We ran r2SCAN+rVV10 on Si-doped antipolar orthorhombic Pbca HfO2 with 12.5% of the cation sites occupied by Si (fully relaxed, single Hf28Si4O64 SQS) (remark: not checked against measurements) and found that its min(apc, bpc, cpc) is 4.974 Å, its intermediate pseudo-cubic cell parameter is 5.050 Å and its longest pseudocubic axis is 5.135 Å.
We ran r2SCAN+rVV10 on P42/nmc tetragonal Hf0.5Zr0.5O2, La on 12.5% of cation sites, compensating O vacancies on 3.12% of O sites (in-plane cell vectors of the polar phase's (111) plane scaled by +2% biaxial strain, own orientation of lowest energy, one special quasi-random Hf14Zr14La4O62 cell) (remark: not checked against measurements; the tetragonal cell is distorted, and is tetragonal only on average) and found that its min(apc, bpc, cpc) is 5.203 Å, its intermediate pseudo-cubic cell parameter is 5.206 Å and its longest pseudocubic axis is 5.211 Å.